trigonal B4 Tl2 Zr3(0001) surface (P-3m1, #164)
functional: r²SCAN
E_vac − EF: 4.3 eV

orthorhombic TiNiSi(0 1 3) surface, nonmagnetic calculation
functional: r²SCAN
E_vac − EF: 4.4 eV

hexagonal Ge2 Mn3 Si1 Ti3(20-21) surface (P-62m, #189)
functional: r²SCAN
E_vac − EF: 4.2 eV

trigonal Ir9 Te2(0001) surface (P-31m, #162)
functional: r²SCAN
E_vac − EF: 4.3 eV